DFT results

r2SCAN ΔSCF on r2SCAN+rVV10 geometries gives a surface Hf atom (bonded to 5 O, and to F of the adsorbate; 1.2 Å below the adsorbate-free surface's top heavy atom) beside reacted MoF6 (split into F5MoO (with O from the slab, on Hf) and F (on Hf)) on monoclinic HfO2(001) hydroxylated to 7.6 bridged OH groups/nm² (adsorption density 0.95 nm⁻²) (remark: its lab check passed, but had no case like this; its calibration, in a metal, may not carry over; other products may be lower; less sure for a transition metal in a compound) a Hf 4f7/2 core ionization energy (relative to the vacuum level of the surface with no adsorbate, calibrated using one experimental peak) of 22.03 eV.